DFT results

Compound & Case & Theory & Remark & Absolute in-plane polar displacement of the cations with respect to the anions at mid-film [angstrom] & Magnitude of the out-of-plane cation–anion polar displacement at the film center [angstrom] \\
\hline
isolated slab with 7 metal-atom layers built from bulk non-polar Pbcn ZrO$_2$ in the (011) orientation & 5.0 x 5.6 x 5.2 Å reference cell for hkl, uncovered surfaces & r²SCAN+rVV10 & not checked against measurements; the Pbcn crystal isn't quite a minimum; it may have no barrier to the lower form; only metastable & 0.032 & 0.000 \\